## amorphous InGaO_x (In/Ga = 1/2), O atom (bonded to 1 In and 2 Ga at 1.85 to 2.06 Å), pristine structure from quench run 3
LAK on r2SCAN geometries results
remark: such values missed their lab check; a learned potential made the glass
¹⁷O QCC (C_Q): 4.92 MHz

## amorphous phase of In-Ga-Zn-O with 1:1:4 cation stoichiometry, O atom (bonded to 2 In and 2 Zn; 3.36 Å from the defect) at an O vacancy (charge +2; the missing O was bonded to 1 In and 2 Zn; nearest metals Zn at 1.9 Å, Zn at 2.2 Å, Zn at 2.6 Å, In at 3.0 Å and In at 3.4 Å)
LAK on r2SCAN geometries results
remark: such values missed their lab check; a learned potential made the glass
¹⁷O QCC (C_Q): -2.25 MHz

## amorphous Ga-Zn oxide (Ga:Zn = 5:1), O atom (bonded to 2 Ga and 1 Zn; 3.90 Å from the defect) at interstitial H (charge -1; as a hydroxyl; nearest metals Ga at 2.3 Å, Zn at 2.4 Å, Ga at 2.6 Å, Ga at 3.1 Å and Zn at 3.2 Å)
HSE06 on r2SCAN geometries results
remark: such values missed their lab check; a learned potential made the glass; metals trap two of the electrons
¹⁷O QCC (C_Q): 5.54 MHz

## amorphous GaZnO_x (Ga/Zn = 1/5), O atom (bonded to 1 Ga and 2 Zn; 3.71 Å from the defect) at interstitial H (charge +1; as a hydroxyl; nearest metals Zn at 2.4 Å, Zn at 2.5 Å, Zn at 2.6 Å, Zn at 2.8 Å and Zn at 2.8 Å)
LAK on r2SCAN geometries results
remark: such values missed their lab check; a learned potential made the glass
¹⁷O QCC (C_Q): 4.05 MHz

## a-Ga2O3, O atom (bonded to 3 Ga; 3.40 Å from the defect) at an O vacancy holding one H (charge -1; as H on metal; the missing O was bonded to 3 Ga; nearest metals Ga at 1.9 Å, Ga at 1.9 Å, Ga at 2.0 Å, Ga at 2.6 Å and Ga at 3.2 Å)
HSE06 on r2SCAN geometries results
remark: such values missed their lab check; a learned potential made the glass; metals trap two of the electrons
¹⁷O QCC (C_Q): 5.06 MHz

## amorphous Ga-Zn oxide (Ga:Zn = 1:2), O atom (bonded to 4 Zn at 1.94 to 2.05 Å), defect-free, quenched sample 7
r2SCAN with semicore states results
remark: such values missed their lab check; a learned potential made the glass; the sign means little, as η is near 1
¹⁷O QCC (C_Q): -2.97 MHz

## amorphous InZnO_x (In/Zn = 5/1), O atom (bonded to 4 In at 2.09 to 2.28 Å) (the lower in coupling of 2 such), pristine structure from quench run 5
r2SCAN with semicore states results
remark: such values missed their lab check; a learned potential made the glass
¹⁷O QCC (C_Q): 1.43 MHz

## amorphous phase of In-Ga-Zn-O with 2:1:1 cation stoichiometry, O atom (bonded to 1 In and 2 Ga; 1.94 Å from the defect) at interstitial H (charge -1; as a hydroxyl; nearest metals Zn at 2.6 Å, Ga at 2.7 Å, In at 2.7 Å, In at 2.7 Å and Zn at 3.1 Å)
r2SCAN results
remark: such values missed their lab check; a learned potential made the glass; it may ionize in a larger cell; metals trap two of the electrons, and in HSE06 such forms are almost never as stable as charge +1
¹⁷O QCC (C_Q): 5.24 MHz
EFG asymmetry parameter η: 0.23

## amorphous phase of In-Ga-Zn-O with 2:1:3 cation stoichiometry, O atom (bonded to 2 In, 1 Ga and 1 Zn; 3.75 Å from the defect) at interstitial H (charge -1; as H on metal; nearest metals Zn at 1.7 Å, In at 1.8 Å, Zn at 2.7 Å, Zn at 2.8 Å and Zn at 3.0 Å)
HSE06 on r2SCAN geometries results
remark: such values missed their lab check; a learned potential made the glass; usually not the lowest form at this charge; includes a lasting rearrangement of the glass
¹⁷O QCC (C_Q): 3.36 MHz

## amorphous InGaO_x (In/Ga = 1/1), O atom (bonded to 2 In and 1 Ga; 3.09 Å from the defect) at an O vacancy (charge 0; the missing O was bonded to 3 In and 1 Ga; nearest metals Ga at 1.6 Å, In at 2.1 Å, In at 2.6 Å, In at 2.6 Å and Ga at 3.6 Å)
r2SCAN results
remark: such values missed their lab check; a learned potential made the glass
¹⁷O QCC (C_Q): 5.11 MHz
EFG asymmetry parameter η: 0.30

## amorphous GaZnO_x (Ga/Zn = 1/1), O atom (bonded to 1 Ga and 3 Zn at 1.93 to 2.16 Å), pristine structure from quench run 8
LAK on r2SCAN geometries results
remark: such values missed their lab check; a learned potential made the glass
¹⁷O QCC (C_Q): 4.12 MHz

## amorphous phase of In-Ga-Zn-O with 4:1:1 cation stoichiometry, O atom (bonded to 3 In and 1 Zn; 3.67 Å from the defect) at an O vacancy with one H 4.2 Å away (charge -1; as H on metal; the missing O was bonded to 1 In and 2 Ga; the metals nearest to the vacant site are Zn at 1.7 Å, In at 1.8 Å, In at 2.3 Å, In at 2.4 Å and Ga at 3.5 Å)
HSE06 on r2SCAN geometries results
remark: such values missed their lab check; a learned potential made the glass; metals trap two of the electrons, and in HSE06 such forms are almost never as stable as charge +1
¹⁷O QCC (C_Q): 2.23 MHz

## amorphous InZnO_x (In/Zn = 1/1), O atom (bonded to 2 In and 2 Zn; 3.45 Å from the defect) at an O vacancy (charge +2; the missing O was bonded to 4 In; nearest metals In at 2.3 Å, In at 2.5 Å, In at 2.7 Å, In at 2.8 Å and Zn at 3.1 Å)
r2SCAN results
remark: such values missed their lab check; a learned potential made the glass; includes a lasting rearrangement of the glass
¹⁷O QCC (C_Q): 2.04 MHz
EFG asymmetry parameter η: 0.76

## amorphous In-Ga-Zn oxide (In:Ga:Zn = 1:4:1), O atom (bonded to 1 In, 1 Ga and 1 Zn at 1.91 to 2.10 Å), defect-free, quenched sample 4
r2SCAN with semicore states results
remark: such values missed their lab check; a learned potential made the glass
¹⁷O QCC (C_Q): 5.05 MHz

## amorphous InZnO_x (In/Zn = 2/1), O atom (bonded to 3 In; to 3 In and 1 Zn without the defect; 3.72 Å from the defect) at an O vacancy (charge +2; the missing O was bonded to 3 In; nearest metals In at 2.3 Å, In at 2.3 Å, In at 2.4 Å, Zn at 3.1 Å and In at 3.6 Å)
LAK on r2SCAN geometries results
remark: such values missed their lab check; a learned potential made the glass
¹⁷O QCC (C_Q): 4.84 MHz

## amorphous In-Ga oxide (In:Ga = 1:5), O atom (bonded to 2 Ga; 2.83 Å from the defect) at an O vacancy holding one H (charge -1; as H on metal; the missing O was bonded to 1 In and 2 Ga; nearest metals Ga at 1.8 Å, In at 2.1 Å, Ga at 2.1 Å, Ga at 3.4 Å and Ga at 3.6 Å)
HSE06 on r2SCAN geometries results
remark: such values missed their lab check; a learned potential made the glass; metals trap two of the electrons, and in HSE06 such forms are almost never as stable as charge +1
¹⁷O QCC (C_Q): -5.22 MHz